Ca4Hf3GeO12 in P-1 by r²SCAN -> bulk modulus 176 GPa
IrPtBe2 in Fm-3m by r²SCAN -> bulk modulus 256 GPa